Calculated properties

tetragonal ScTi₂Ru₃ in P4/mmm, neutral Ti-on-Ru antisite (Ti_Ru) (next to 6 Ru, 4 Sc and 4 Ti), 54-atom simulation cell; DFT (r2SCAN); DOS within ~0.4 eV of E_F 0.440 states/eV per atom
rhombohedral Ti₂NbTa₂C₅ in R3̄m, neutral Ta vacancy (V_Ta), 40-atom simulation cell; r2SCAN+SOC; DOS within ~0.4 eV of E_F 0.255 states/eV per atom